DFT results

Task: estimate the r2SCAN+rVV10 result for Ca$_4$Al$_6$O$_{13}$(100) on a RuTe$_2$(100) substrate.
Answer: work of separation 0.53 J m⁻², smallest cross-interface atomic separation 2.15 Å and dipole-induced potential shift at the interface -0.40 eV

Q: What does r2SCAN+rVV10 give for Rh(111) on KTaO3(110) (cubic perovskite structure) (remark: this method failed a lab check: a work of adhesion's change between two substrates)?
A: The work of separation is 1.07 J m⁻², the work of adhesion (lesser of the work of separation and twice the metal surface energy) is 1.07 J m⁻² and the angle of contact is 127 degrees.

Q: What does r2SCAN+rVV10 give for ZrH$_2$(101) on a BaPdS$_2$(010) substrate (remark: this method failed a lab check: work of separation)?
A: The work of separation is 1.07 J m⁻².

Task: estimate the r2SCAN+rVV10 result for Ni(110) on an InAs(110) substrate.
Answer: smallest cross-interface atomic separation 2.35 Å and dipole-induced potential shift at the interface -0.03 eV

Q: What does r2SCAN meta-GGA give for La$_5$Si$_3$ on an In$_2$AsP(110) substrate?
A: The interfacial energy γ is -1.27 J m⁻².

Task: estimate the HSE06 + spin-orbit coupling result for the interface of GaSb with Al$_{0.25}$Ga$_{0.75}$P$_{0.25}$Sb$_{0.75}$, strained to GaAs$_{0.1875}$Sb$_{0.8125}$ (001).
Answer: CBO (Al$_{0.25}$Ga$_{0.75}$P$_{0.25}$Sb$_{0.75}$ − GaSb) 0.046 eV, VBO (GaSb − Al$_{0.25}$Ga$_{0.75}$P$_{0.25}$Sb$_{0.75}$) 0.301 eV, theoretical bandgap of GaSb 0.662 eV and theoretical bandgap of Al$_{0.25}$Ga$_{0.75}$P$_{0.25}$Sb$_{0.75}$ 1.009 eV

Task: estimate the r2SCAN meta-GGA result for YRh$_5$ on a Ge(100) substrate.
Answer: interfacial energy γ -1.16 J m⁻²

Q: What does r2SCAN+rVV10 with HSE06 band edges give for a film of ZnSnP$_2$(110) on cubic ZnS(110) (remark: not checked against measurements)?
A: The VBO (ZnSnP$_2$ − ZnS) is 1.21 eV and the CBO (ZnSnP$_2$ − ZnS) is -0.47 eV.